Computed values

Ta<sub>4</sub>NbRh (Cmmm, orthorhombic) / DFT-r2SCAN / mean Bader charge (Ta) 0.35 e / mean Bader charge (Nb) 0.09 e / mean Bader charge (Rh) -1.51 e